According to PBEsol ΔSCF on r2SCAN geometries, gallium-site vanadium in indium gallium zinc oxide (P2/m) (Ga and Zn ordered in rows, charge +2, atom: Ga with 5 O at 1.87 to 2.09 Å, 3.3 Å from the defect) (remark: such values missed their lab check, which had only other elements) has a ΔBE(Ga 2p) vs. defect-free bulk of 0.74 eV. According to HSE06-D3(BJ)//r2SCAN+rVV10, the reaction O-H* + HfCp(OMe)3 → O-Hf(C5H5)(OMe)2* + MeOH (HfCp(OMe)3 = (cyclopentadienyl)trimethoxohafnium) at a full inhibitor layer of (dimethylamino)trimethylsilane (bound by SiMe3(NMe2) + H* → SiC3H9* + C2H7N; 2.8 per nm²) on a-SiO2 (4.1 OH/nm²) (cell footprint 1.45 nm²) (remark: not checked against measurements; one patch of a glass that a learned potential made; the slab has a lower form) has a transition-state energy relative to the separated reactants of 0.76 eV, an activation energy from the adsorbed state of 1.52 eV, a TS energy on the inhibited surface relative to that on the uninhibited surface, each at its best site of 1.92 eV, a ΔE_rxn (separated reactants → adsorbed products) of 0.65 eV and an overall energy change of reaction from isolated reactants to isolated products of 0.81 eV.